Calculated properties

| Formula | Symmetry | System | Functional | Remark | Electron drift mobility in the PV cell [cm²/(V s)] | μp in the cell [cm²/(V s)] |
|---|---|---|---|---|---|---|
| GaCdLiTe₃ | C222₁, No. 20 | light: lamp, lifetime: 1, gap: HSE06, bands: semilocal | AMSET (on r2SCAN's bands) | - | 224.5 | 36.9 |
| ordered Mg₀.₂Zn₀.₈Te | R3m, No. 160 | light: 520, lifetime: 1, gap: G0W0, bands: semilocal | AMSET (on r2SCAN's bands) | - | 570.9 | 68.8 |
| CsCuS | Cmcm | light: 450, lifetime: 1, gap: HSE06, bands: semilocal | AMSET (on r2SCAN's bands) | - | 20.9 | 7.2 |
| TeS₇ | P2₁/c, No. 14 | light: 450, lifetime: 1, gap: HSE06, bands: semilocal, shift: -0.15 | AMSET (on r2SCAN's bands) | with an input set by hand | 15.9 | 4.5 |
| MgHg2Se3 | Imm2 | - | AMSET (on r2SCAN's bands) | - | 516.8 | 16.0 |
| Al₃AgAs₂Se₂ | P4̄m2, No. 115 | light: 520, lifetime: 1, gap: HSE06, bands: semilocal | AMSET (on r2SCAN's bands) | - | 577.9 | 30.4 |
| SnMg₂GeP₄ | I4̄, No. 82 | light: 450, lifetime: 1, gap: HSE06, bands: semilocal | AMSET (on r2SCAN's bands) | - | 172.9 | 122.8 |
| ThTe₂I₂ | C2/m, No. 12 | light: 520, lifetime: 1, gap: HSE06, bands: semilocal | AMSET (on r2SCAN's bands) | - | 27.5 | 4.8 |
| ordered GaAs₀.₆P₀.₄ | C2, No. 5 | - | AMSET (on r2SCAN's bands) | - | 4159.2 | 341.9 |
| NaBa3Sc2InAs2O5 | I-4m2 | light: sun, lifetime: 1, gap: HSE06, bands: semilocal | AMSET (on r2SCAN's bands) | - | 51.0 | 12.9 |
| MgBaLiSbTe | Pnma, No. 62 | light: 638, lifetime: 1, gap: HSE06, bands: semilocal, shift: 0.44 | AMSET (on r2SCAN's bands) | with an input set by hand | 39.2 | 35.6 |
| CdZn2TeSe2 | Cc | - | AMSET (on r2SCAN's bands) | - | 498.8 | 30.5 |
| RhSCl | P63mc | light: 405, lifetime: 1, gap: HSE06, bands: semilocal | AMSET (on r2SCAN's bands) | - | 16.4 | 9.9 |
| AlInLi₂Te₄ | I4̄, No. 82 | light: 450, lifetime: 1, gap: HSE06, bands: semilocal | AMSET (on r2SCAN's bands) | - | 46.3 | 32.0 |
| Hg2Cd3SeS4 | I-4m2 | - | AMSET (on r2SCAN's bands) | - | 520.9 | 9.9 |
| beta-PbO | Pbcm | - | AMSET (on r2SCAN's bands) | - | 74.8 | 2.5 |
| SnAl₂ZnAs₄ | I4̄2m, No. 121 | light: sun, lifetime: 1, gap: HSE06, bands: semilocal | AMSET (on r2SCAN's bands) | - | 1028.7 | 259.2 |
| In₃Te₄Br | Cm, No. 8 | - | AMSET (on r2SCAN's bands) | - | 117.3 | 12.3 |
| Ag2MgSnSe4 | I-42m | - | AMSET (on r2SCAN's bands) | - | 675.7 | 39.2 |
| Zn₃TeSe₂ | I4̄m2, No. 119 | light: lamp, lifetime: 1, gap: HSE06, bands: semilocal, shift: -0.15 | AMSET (on r2SCAN's bands) | with an input set by hand | 531.3 | 85.2 |
| InZn₂AgSe₄ | I4̄, No. 82 | light: sun, lifetime: 1, gap: HSE06, bands: semilocal | AMSET (on r2SCAN's bands) | - | 694.2 | 41.6 |